We ran DFT-PBEsol on the (010) face of TlHfSe2Cl (space group No. 11) (11.3 Å film) and found that its IP is 5.49 eV.